Simulation summary

Task: estimate the r2SCAN result for an O atom (of a hydroxyl; neighbours Zn at 2.04 Å (which has 5 O), In at 2.22 Å (6 O); H at 0.972 Å; 0.97 Å from the defect) at interstitial H (charge +1; as a hydroxyl; nearest metals Zn at 2.5 Å, Ga at 2.6 Å, In at 2.6 Å, Zn at 2.9 Å and In at 3.1 Å) in amorphous InGaZnO₄ quenched at 270 K/ps (remark: such values missed their lab check; a learned potential made the glass; the sign means little, as η is near 1).
Answer: oxygen-17 quadrupolar coupling C_Q -6.02 MHz and EFG tensor asymmetry 0.90

Q: What does LAK on r²SCAN geometries give for an O atom (bonded to 2 In and 2 Zn; 3.76 Å from the defect) at an O vacancy holding two H (charge +2; as one H on metal and a hydroxyl; the missing O was bonded to 3 In and 1 Zn; nearest metals In at 2.0 Å, Zn at 2.1 Å, In at 2.3 Å, In at 2.7 Å and Ga at 3.1 Å) in amorphous 4:2:3 indium-gallium-zinc oxide (remark: such values missed their lab check; a learned potential made the glass)?
A: The oxygen-17 quadrupolar coupling C_Q is -2.69 MHz.

Q: What does LAK on r²SCAN geometries give for an O atom (bonded to 3 In at 2.12 to 2.18 Å) in amorphous 2:1:2 indium-gallium-zinc oxide (defect-free, quenched sample 1) (remark: such values missed their lab check; a learned potential made the glass)?
A: The oxygen-17 quadrupolar coupling C_Q is 4.68 MHz.